Simulation summary

We ran r2SCAN+rVV10 on Ta11W3Pt2Se2 (P4mm) (wavelength: 633, thickness: 10) and found that its −ε1/ε2 at 633 nm is 0.00.